At the r2SCAN on r2SCAN+rVV10 geometries level, the reaction As-Se + H2 → As-H + H-Se of one molecule with one As-Se bond in glassy As2Se3 (one bond chosen as representative, 2.42 Å long, coordination 3 Se at the attacked As and 2 As at the leaving Se, angle at that Se 91°) (remark: not checked against measurements; a learned potential made the glass) shows a relative energy ΔE of the reactant complex (free gas + empty glass = 0) of 0.16 eV. At the r2SCAN+rVV10 level, a CoAl(001)/PbZr0.5Ti0.5O3(001)/CoAl(001) capacitor (P4mm film, Co-terminated electrodes) under short-circuit boundary conditions (16 cation planes thick, ending in (Zr,Ti)O2 below and PbO above, ordered alloy, CsCl-type CoAl strained to fit the film, abrupt single-domain model, polarized away from the top interface, planes counted from the interface that the polarization points away from) (remark: not checked against measurements) shows an average cation charge from Bader analysis in cation layer 1 of 1.31 e, an average cation charge from Bader analysis in cation layer 2 of 2.46 e, an average cation charge from Bader analysis in cation layer 3 of 1.40 e, an average cation charge from Bader analysis in cation layer 4 of 2.46 e, an average cation charge from Bader analysis in cation layer 5 of 1.40 e and an average cation charge from Bader analysis in cation layer 6 of 2.46 e. At the LAK on r2SCAN geometries level, an In atom (bonded to 6 O; 3.93 Å from the defect) at an O vacancy with one H 4.0 Å away (charge +1; as H on metal; the missing O was bonded to 1 In and 2 Zn; the metals nearest to the vacant site are Zn at 1.8 Å, In at 2.2 Å, Zn at 2.3 Å, In at 2.8 Å and Ga at 3.1 Å) in a-InGaZnO4 obtained at a quenching rate of 270 K ps⁻¹ (remark: such values missed their lab check, which had only other elements; a learned potential made the glass; includes a lasting rearrangement of the glass) shows a C_Q(¹¹⁵In) of -211 MHz. At the ωB97M-V/C-PCM//B3LYP-D4 level, the cleavage of the In–O bond by H3PO4 in water for the In(OH)2(H2O)-OIn(OH)2(H2O) cluster model of In2O3 (explicit solvation by 3 further H2O, 1 mol dm⁻³ etchant, mechanism in which the metal first coordinates the new ligand) (remark: this method missed its lab check; the change with temperature is unreliable; the metal has fewer neighbors than in many solids, so may react far more easily than its film; the metal may hold too few waters; ωB97M-V's barriers on metals are below measured ones; forms with a further bridge, which can be much lower, were left out) shows a log10 of the Eyring rate constant per bond (s⁻¹) at 80 °C and 1 M etchant of 6.8 and a log10 of the Eyring rate constant per bond (s⁻¹) at 160 °C and 1 M etchant of 8.0. According to B3LYP-D4/C-PCM, the intermediate in the aqueous cleavage of the Si-Si bond of SiH(OH)-Si on an edge of a ten-atom cage cut from silicon and capped with H, as on a (100) face (a cluster model of silicon) by water (helped by NH3) (3 further explicit waters, etchant at 1 mol/L, direct path with no adduct; at this point: with the bond broken and a new group on the center) has a silicon–silicon separation along the bond to the leaving group of 4.150 Å. According to LAK on r2SCAN geometries, an In atom (with a share of the trapped electrons; neighbours O at 2.17, 2.19, 2.20 and 2.25 Å; nearest metal In at 2.94 Å; 1.91 Å from the defect) at an O vacancy holding one H (charge -1; as H on metal; the missing O was bonded to 2 In and 1 Ga; nearest metals In at 1.9 Å, In at 1.9 Å, Ga at 1.9 Å, In at 3.3 Å and Ga at 3.5 Å) in amorphous In-Ga oxide (In:Ga = 1:2) (remark: such values missed their lab check, which had only other elements; a learned potential made the glass; metals trap two of the electrons, and in HSE06 such forms are almost never as stable as charge +1) has a C_Q(¹¹⁵In) of 278 MHz and an electric field gradient asymmetry parameter of 0.55. According to harmonic transition-state theory on r2SCAN+rVV10//rev-vdW-DF2, the reaction MoH2Cp2* + H* → MoHCp2* + H2* on Mo(110) (remark: the same calculation in rev-vdW-DF2 missed its lab check on barriers; an adsorbate's ring lies on the surface, and has nearly left its metal; the barrier may be far too high, as the path may not begin at the reactant's lowest pose; probably too high; only an estimate, as no saddle converged) has a lg(kf/s⁻¹) at 200 °C, site-normalised, unit coverages of -16.6, a lg(kf/s⁻¹) at 300 °C, site-normalised, unit coverages of -10.8, a lg(kf/s⁻¹) at 400 °C, site-normalised, unit coverages of -6.8 and a lg(k_rev/s⁻¹) at 300 °C, site-normalised, unit coverages of -3.8. According to r2SCAN, C on N's site next to P on Si's site in Si2N2O (Cmc21) (charge +1, C1 symmetry, atom: the defect's P, with 1 O, 2 N and 1 C as neighbours) has an Einstein frequency along the stiffest axis (all other atoms fixed) of 675 cm^-1, an Einstein wavenumber along the intermediate principal axis (all other atoms fixed) of 639 cm^-1 and a lowest vibrational wavenumber from the single-atom partial Hessian (all other atoms frozen) of 630 cm^-1. According to r2SCAN, an O atom (neighbours Ga at 1.82 Å (which has 4 O), In at 2.11 Å (6 O), In at 2.30 Å (5 O); 3.31 Å from the defect) at an O vacancy holding one H (charge +1; as H on metal; the missing O was bonded to 4 In; nearest metals In at 2.0 Å, In at 2.0 Å, In at 2.3 Å, In at 3.6 Å and In at 3.6 Å) in amorphous phase of In-Ga-Zn-O with 5:1:3 cation stoichiometry (remark: not checked against measurements; a learned potential made the glass; without the cell's charged background, about 0.2 eV higher per unit of positive charge; with the core hole its sign may differ) has an initial-state O 1s core-level binding energy shift relative to the O average in the defect-free film of -0.48 eV and an initial-state O 1s core-level binding energy shift relative to the same atom in the defect-free structure of -0.65 eV. According to HSE06 ΔSCF on r2SCAN+rVV10 geometries, an N atom (in Cl3H3N2W; bonded to H, N and W) of the adsorbed product of the step N-WCl4* + N2H4 → N-WCl3(NHNH2)* + HCl (earlier: WCl5 binds at N-H and loses Cl as HCl) on β-Si3N4(0001) with 6.0 NH2 and 6.0 NH per nm² (coverage 0.67 per nm²) (remark: not checked against measurements; the product may have lower forms) has a N 1s core-level shift (CLS) from the line of N with bonds to 2 H and to N in gas-phase N2H4 of -3.66 eV. According to rev-vdW-DF2, an ordered monolayer of the carboxylic acid C11H5F17O2 (R-COOH → RCOO* + ½ H2, R = 1H,1H,2H,2H-perfluorodecyl) on pristine (0001) facet of Re (2.54 molecules/nm², 1 per cell) (remark: not checked against measurements) has an average reaction energy per adsorbate (uncoated surface and gas as reference, negative = favourable) of -1.94 eV, an energy change per unit area on reaction of the gas with the uncoated surface (negative if energy is released) of -4.9 eV/nm² and a work function of the unfunctionalized surface of 5.28 eV. At the rev-vdW-DF2 level, a bilayer of GaSe-type GaInS2 (S-In-Ga-S from the bottom) on ZrS2 in AbC AbbA stacking (atomic planes listed from the bottom, A/B/C for anions, layers strained to share one in-plane unit cell) (remark: not checked against measurements) shows an energy of the valence band top measured from the vacuum level above of -6.199 eV and a CBM vs. vacuum (top surface) of -5.082 eV. According to RPBE//rev-vdW-DF2, the reaction Ir(EtCp)* → Ir(cyclo[C(CH2CH2)CHCHCHCH])* + H* on Ir(100) (remark: this method puts whole depositions too far uphill; an adsorbate's ring lies on the surface, and has nearly left its metal) has a ΔrE for separately adsorbed species of 0.32 eV. According to r2SCAN, an asymmetric 32-degree grain boundary with boundary planes (-3 -2 3) and (-1 -3 8) in theta-phase CuAl2 (remark: may depend on the cell's size) has an excess volume per unit area of 0.08 Å. At the HISS level, interstitial-type O defect near the boundary of non-crystalline HfO2 on non-crystalline Al2O3 (0.9 Å into the amorphous HfO2 from interface 1, bonded to 1 Hf + 1 O at charge +2, bonded to 2 Al + 1 Hf at charge -2) (remark: one site in one model; a metastable level in HSE06; not converged with the cell's size; its depth differs with its charge; the same calculation in HSE06 missed its lab check) shows a thermodynamic charge-state transition energy (-1/-2) measured from the valence band top of amorphous HfO2 of 1.61 eV. At the r2SCAN level, P on Si's site with added H near the interface of Si4O5N2 on Si(001) (3.5 Å into the Si from interface 1) (remark: one site in one model; one charge is only metastable; its depth differs with its charge; the same calculation in HSE06 missed its lab check) shows a (+1/0) charge transition level above the Si VBM of -0.29 eV. At the DD-r2SCAN level, yttrium-site nickel (NiY) in cubic Y2O3 (Ia-3, No. 206) (Y site surrounded by 6 O atoms averaging 2.28 Å away, m_tot(q = -1) = 2 μB, m_tot(q = -2) = 1 μB, q = -1 not in its ground-state configuration) (remark: one vibration describes it poorly; a real capture probably passes through an excited state; from an extrapolated curve; such barriers missed their lab check, and real ones can be far lower) shows a Marcus barrier height for electron trapping at the defect with charge -1 of 0.05 eV. At the optB88-vdW//rev-vdW-DF2 level, CH3CH(C)NCHCNC(CH)CH2(a) → CH3CH(C)NCHCNCCH2(a) + CH(a) on the nickel (111) surface (remark: the same calculation in rev-vdW-DF2 missed its lab check) shows an activation energy from the adsorbed reactant of 0.44 eV. At the PBEsol on HSE06 geometries level, gallium-site tungsten (WGa) in GaP (charge +1, spin 1, about Td symmetry, nucleus: P with 1 W at 2.36 Å and 3 Ga at 2.40 Å, 2.36 Å from the atom with the most spin, mean of 4 alike) (remark: the isotropic part lacks core polarization; in a test radical the isotropic part was over 25% off the all-electron value) shows a ³¹P Fermi contact hyperfine constant of -33.5 MHz and a ³¹P anisotropic hyperfine coupling constant b (A∥ = a + 2b) of -3.14 MHz. At the ωB97X-D3(BJ) level, the pre-reactive complex for gas-phase ligand exchange between TaHBr4 and AlH3 to form TaH2Br3 and AlH2Br (spin multiplicity 1) shows a Ta–Br distance (bond broken in the reaction) of 2.45 Å, a Mayer bond index of the Ta-Br bond that the reaction cleaves of 1.22, an Al–H distance (bond broken in the reaction) of 1.72 Å, a Mayer bond index of the Al-H bond that the reaction cleaves of 0.41, a Ta–H distance (bond formed in the reaction) of 1.89 Å and a Ta-H MBO (bond formed on reaction) of 0.49. According to r2SCAN, a Ga atom (bonded to 4 O; to 5 O without the defect; 3.91 Å from the defect) at an O vacancy (charge 0; the missing O was bonded to 2 In and 2 Zn; nearest metals In at 1.6 Å, In at 1.8 Å, Zn at 2.3 Å, Zn at 2.5 Å and Zn at 3.2 Å) in amorphous phase of In-Ga-Zn-O with 3:1:1 cation stoichiometry (remark: not checked against measurements; a learned potential made the glass; includes a lasting rearrangement of the glass; with the core hole its sign may differ) has an initial-state Ga 1s core-level binding energy shift relative to the Ga average in the defect-free film of 0.48 eV and an initial-state Ga 1s core-level binding energy shift relative to the same atom in the defect-free structure of 0.46 eV. At the HSE06 level, Te on S's site beside a vacancy of S across the layer in free-standing monolayer 2H-WS2 (remark: not checked against measurements) shows a formation enthalpy of the neutral defect relative to solid Te and α-S of 4.45 eV. According to r2SCAN on HSE06 geometries, vanadium (V, which isn't a vacancy) on Ga's site in β-Ga2O3 (C2/m) (charge 0, spin 1, on the Ga site with 6 O at a mean 2.00 Å, about Cs symmetry) has a total gallium spin population of 0.04 electrons, a total oxygen spin population of 0.12 electrons and a total vanadium spin population of 1.84 electrons. According to optB88-vdW//rev-vdW-DF2, Mo((CH3)3CN)2 on the Si termination of Mo5Si3(110) (remark: the same calculation in rev-vdW-DF2 missed its lab check) has a formation energy taking Mo(s), CH4(g), NH3(g) and H2(g) as the reference states of 4.06 eV.